## Ta5Sb4 in I4/m, neutral V_Ta defect (12-fold site), supercell of 27 atoms
HSEsol results
density of states within about 0.4 eV of the Fermi level: 0.383 states/eV per atom

## FrPbCO3F in P-6m2, (11-20) facet, d_slab = 10.8 Å
N12-SX results
electron affinity: 1.30 eV

## MnAuAg in I4mm, (110) facet, d_slab = 7.1 Å
HSE06 results
net magnetic moment: 1.57 μB per atom

## Rb2Se2O7 in C2/c, Cl substituting for O (site 1 of 4), 1 in 28
HSE06 results
change in volume per atom: 7.225 %

## RuRhAlSi in F-43m
PET-MAD-S 1.6 (machine-learned potential) results
bulk modulus: 210 GPa

## BaSrSn3O8 in Cm
MACE-MPA-0 (machine-learned potential) results
bulk modulus: 97 GPa

## TaS2, ultrathin sheet
LDA results
density of states within about 0.4 eV of the Fermi level: 0.460 states/eV per atom

## ordered Bi2Se0.5Te2.5 in C2/m, (010) facet, d_slab = 6.5 Å
HSE12 results
remark: doubtful: so small a gap may close between the k-points
theoretical band gap: 0.08 eV